Simulation summary

Crystal	Symmetry	Theory	Result
FeBr2F2	Cmmm	r²SCAN+U+rVV10	Fe-site Vzz -2.91 ×10²¹ V/m²; quadrupole asymmetry parameter for iron 0.06; Br-site Vzz 45.1 ×10²¹ V/m²; quadrupole asymmetry parameter for bromine 0.89; Br quadrupolar coupling magnitude 337 MHz; highest-frequency Br NQR line 190 MHz
TlBiSe2	R-3m	r²SCAN+rVV10	Tl-site Vzz -5.82 ×10²¹ V/m²; quadrupole asymmetry parameter for thallium 0.00; Bi-site Vzz 0.112 ×10²¹ V/m²; quadrupole asymmetry parameter for bismuth 0.00; Bi quadrupolar coupling magnitude 1.15 MHz; highest-frequency Bi NQR line 0.191 MHz
Tl2YUSe4	P2/m	r²SCAN+rVV10	Y-site Vzz 0.89 ×10²¹ V/m²; quadrupole asymmetry parameter for yttrium 0.20
K2LiAsS4	Fddd	r²SCAN+rVV10	K-site Vzz 2.10 ×10²¹ V/m²; quadrupole asymmetry parameter for potassium 0.61; K quadrupolar coupling magnitude 3.06 MHz; highest-frequency K NQR line 1.62 MHz; Li-site Vzz 0.055 ×10²¹ V/m²; quadrupole asymmetry parameter for lithium 0.70
CsHgPaCl6	P-31c	r²SCAN+rVV10	Cs-site Vzz -1.55 ×10²¹ V/m²; quadrupole asymmetry parameter for cesium 0.00; Cs quadrupolar coupling magnitude 0.128 MHz; highest-frequency Cs NQR line 0.027 MHz; Pa-site Vzz 2.51 ×10²¹ V/m²; quadrupole asymmetry parameter for protactinium 0.00
Sc2AgIn	P4/mmm	DFT-r2SCAN	Sc-site Vzz -0.24 ×10²¹ V/m²; quadrupole asymmetry parameter for scandium 0.26; Sc quadrupolar coupling magnitude 1.28 MHz; highest-frequency Sc NQR line 0.273 MHz; Ag-site Vzz -1.72 ×10²¹ V/m²; quadrupole asymmetry parameter for silver 0.00
Ca3Zn4Ge4	Immm	DFT-r2SCAN	Zn-site Vzz -2.26 ×10²¹ V/m²; quadrupole asymmetry parameter for zinc 0.90; Zn quadrupolar coupling magnitude 6.67 MHz; highest-frequency Zn NQR line 1.79 MHz
SrCeEuNbO6	P-1	r²SCAN+U	Sr-site Vzz -5.12 ×10²¹ V/m²; quadrupole asymmetry parameter for strontium 0.50; Sr quadrupolar coupling magnitude 37.8 MHz; highest-frequency Sr NQR line 6.17 MHz; Eu-site Vzz -12.6 ×10²¹ V/m²; quadrupole asymmetry parameter for europium 0.52
SrNiBi2	C2/m	r²SCAN+rVV10	Sr-site Vzz -2.49 ×10²¹ V/m²; quadrupole asymmetry parameter for strontium 0.02; Sr quadrupolar coupling magnitude 18.3 MHz; highest-frequency Sr NQR line 3.06 MHz; Ni-site Vzz 2.00 ×10²¹ V/m²; quadrupole asymmetry parameter for nickel 0.12
Na2MoF8	P1	DFT-r2SCAN	Mo-site Vzz 1.90 ×10²¹ V/m²; quadrupole asymmetry parameter for molybdenum 0.38; Mo quadrupolar coupling magnitude 1.01 MHz; highest-frequency Mo NQR line 0.295 MHz
NaPbSI	R3m	r²SCAN+rVV10	S-site Vzz -2.63 ×10²¹ V/m²; quadrupole asymmetry parameter for sulfur 0.00; S quadrupolar coupling magnitude 4.41 MHz; highest-frequency S NQR line 2.20 MHz; I-site Vzz 15.8 ×10²¹ V/m²; quadrupole asymmetry parameter for iodine 0.00
CuIn2S4	Imma	DFT-r2SCAN	Cu-site Vzz -8.67 ×10²¹ V/m²; quadrupole asymmetry parameter for copper 0.02; Cu quadrupolar coupling magnitude 46.1 MHz; highest-frequency Cu NQR line 23.1 MHz